Simulation summary

| compound | functional | remark | result |
|---|---|---|---|
| orthorhombic Sr$_{3}$As$_{4}$(110) with a cubic SrS(100) overlayer | r2SCAN+rVV10 with HSE06 band edges | - | valence-band offset (SrS minus Sr$_{3}$As$_{4}$) -1.36 eV; conduction-band offset (SrS minus Sr$_{3}$As$_{4}$) 0.927 eV |
| P63/mmc WB2(0001) on I-42m Cu2CdGeTe4(001) | r2SCAN+rVV10 | - | shortest interatomic distance across the interface 2.59 Å; interface dipole barrier 0.251 eV |
| cubic CoSi$_{2}$(110) contact on orthorhombic AlGaN$_{2}$(100) [wurtzite (11-20)] | r2SCAN+rVV10 with HSE06 band edges | this method failed a lab check: a barrier's change between two metals on one substrate | n-type Schottky barrier height 1.39 eV; p-type Schottky barrier height 3.00 eV |
| Au(111) bonded to SiO$_{2}$(001) (α-cristobalite type) | r2SCAN+rVV10 | - | interfacial distance 1.37 Å |
| orthorhombic GeSe(100) with an enargite Cu$_{3}$AsS$_{4}$(010) overlayer | r2SCAN+rVV10 with HSE06 band edges | - | valence-band offset (Cu$_{3}$AsS$_{4}$ minus GeSe) -0.307 eV; conduction-band offset (Cu$_{3}$AsS$_{4}$ minus GeSe) -0.669 eV |
| Fm-3m TmN(100) on Pbca ZnAs(100) | r2SCAN+rVV10 | - | W$_{sep}$ 0.728 J/m2; shortest interatomic distance across the interface 1.98 Å; interface dipole barrier -1.48 eV |
| L12 VIr$_{3}$(111) on hcp Er(0001) | r2SCAN+rVV10 | - | W$_{sep}$ 4.44 J/m2; shortest interatomic distance across the interface 2.65 Å; contact potential difference Φ(VIr$_{3}$) − Φ(Er) 2.04 eV |
| cubic YMg(100) contact on monoclinic Ba$_{2}$Bi$_{2}$O$_{5}$(100) | r2SCAN+rVV10 with HSE06 band edges | this method failed a lab check: a barrier's change between two metals on one substrate | n-type Schottky barrier height 0.523 eV; p-type Schottky barrier height 2.21 eV |